Calculated properties

With DFT-HSE06, we obtain for B2 RhGa (r²SCAN geometry) a mean Fermi velocity of 9.29 ×10⁵ m/s.
With LAK, we obtain for orthorhombic LuAl (Pbcm) (at the r2SCAN equilibrium geometry, lattice constants ordered c < a < b) a mean Fermi velocity of 3.23 ×10⁵ m/s.
With LAK, we obtain for W5Si3 (I4/mcm) (r2SCAN structure) a mean Fermi velocity of 4.45 ×10⁵ m/s.
With r2SCAN + spin-orbit coupling, we obtain for tetragonal HfSiSe (P4/nmm) (r²SCAN geometry) a mean Fermi velocity of 7.64 ×10⁵ m/s.
Calculations on orthorhombic SrPtIn4 (Cmcm) (r2SCAN-relaxed structure, a < c < b) with r2SCAN + spin-orbit coupling yield a mean Fermi velocity of 8.11 ×10⁵ m/s.
Calculations on AuBe5-type ZrCu5 (r²SCAN geometry) with DFT-HSE06 yield a mean Fermi velocity of 4.93 ×10⁵ m/s.
Calculations on antiperovskite Sc3PbB (r²SCAN geometry) with DFT-PBEsol yield a mean Fermi velocity of 2.64 ×10⁵ m/s.
Calculations on orthorhombic Sr2PbGe2 (Cmmm) (r2SCAN-relaxed structure, a < c < b) with LAK yield a mean Fermi velocity of 8.08 ×10⁵ m/s.
Calculations on naldrettite (Pd2Sb) (r2SCAN-relaxed structure, a < c < b) with DFT-PBEsol yield a mean Fermi velocity of 5.35 ×10⁵ m/s.
With LAK, we obtain for rhombohedral Na5Sn2 (R-3m) (r²SCAN geometry) a mean Fermi velocity of 6.25 ×10⁵ m/s.
With r2SCAN + spin-orbit coupling, we obtain for tetragonal La2MgCu2 (P4/mbm) (r²SCAN geometry) a mean Fermi velocity of 3.52 ×10⁵ m/s.
Calculations on FeB-type YPt (r²SCAN geometry, b < c < a setting) with DFT-r2SCAN yield a mean Fermi velocity of 4.97 ×10⁵ m/s.
With r2SCAN + spin-orbit coupling, we obtain for hexagonal LaPdPb (P-62m) (r²SCAN geometry) a mean Fermi velocity of 3.95 ×10⁵ m/s.
Calculations on LaAuBi2 (P4/nmm) (r2SCAN structure) with DFT-PBEsol (remark: without dispersion, so weakly bound layers or chains may lie too far apart) yield a mean Fermi velocity of 8.04 ×10⁵ m/s.
With DFT-r2SCAN, we obtain for alpha-V3S (r²SCAN geometry) a mean Fermi velocity of 1.64 ×10⁵ m/s.
Calculations on ScGe2 (Cmcm) (r2SCAN structure, axes c < a < b) with DFT-PBEsol yield a mean Fermi velocity of 7.67 ×10⁵ m/s.
Calculations on Lu2Au (Pnma) (r2SCAN structure, axes b < a < c) with LAK yield a mean Fermi velocity of 3.56 ×10⁵ m/s.
With r2SCAN + spin-orbit coupling, we obtain for MgZn2-type BaMg2 (r²SCAN geometry) a mean Fermi velocity of 4.14 ×10⁵ m/s.
With DFT-r2SCAN, we obtain for HfRhSi (Pnma) (r2SCAN structure, axes b < a < c) a mean Fermi velocity of 2.94 ×10⁵ m/s.
With DFT-PBEsol, we obtain for hexagonal LaRh3 (P63/mmc) (r²SCAN geometry) a mean Fermi velocity of 3.13 ×10⁵ m/s.
With DFT-PBEsol, we obtain for trigonal LiYCu2P2 (P-3m1) (r²SCAN geometry) a mean Fermi velocity of 6.52 ×10⁵ m/s.
With LAK, we obtain for orthorhombic Sc3OsC4 (Immm) (r2SCAN-optimized geometry with lattice parameters a < b < c) a mean Fermi velocity of 4.78 ×10⁵ m/s.
With r2SCAN + spin-orbit coupling, we obtain for L12 NbRu3 (r²SCAN geometry) a mean Fermi velocity of 6.32 ×10⁵ m/s.
With DFT-r2SCAN, we obtain for hexagonal Zr5Pb3 (P63/mcm) (r²SCAN geometry) a mean Fermi velocity of 3.42 ×10⁵ m/s.
Calculations on orthorhombic LaZn4 (Cmcm) (at the r2SCAN equilibrium geometry, lattice constants ordered c < a < b) with DFT-r2SCAN yield a mean Fermi velocity of 5.25 ×10⁵ m/s.
With r2SCAN + spin-orbit coupling, we obtain for L21 Ni2TaGa (r²SCAN geometry) (remark: the lattice has imaginary phonons at 295 K in one or more functionals) a mean Fermi velocity of 4.37 ×10⁵ m/s.
Calculations on LaRuSi3 (I4mm) (r2SCAN structure) with r2SCAN + spin-orbit coupling yield a mean Fermi velocity of 6.28 ×10⁵ m/s.
Calculations on ScAlGe (Cmcm) (r2SCAN structure, axes a < c < b) with LAK yield a mean Fermi velocity of 6.83 ×10⁵ m/s.
Calculations on rhombohedral La2TeI2 (R-3m) (r²SCAN geometry) with r2SCAN + spin-orbit coupling (remark: without dispersion, so weakly bound layers or chains may lie too far apart) yield a mean Fermi velocity of 4.63 ×10⁵ m/s.
With DFT-r2SCAN, we obtain for orthorhombic Sr3In4Pb (Cmcm) (r2SCAN-optimized geometry with lattice parameters a < b < c) a mean Fermi velocity of 5.12 ×10⁵ m/s.
With DFT-HSE06, we obtain for orthorhombic SrPdTl2 (Cmcm) (r2SCAN-relaxed structure, a < c < b) a mean Fermi velocity of 7.64 ×10⁵ m/s.
Calculations on monoclinic Li4Ba3Sn8 (C2/m) (r²SCAN geometry, b < c < a setting) with DFT-r2SCAN yield a mean Fermi velocity of 4.70 ×10⁵ m/s.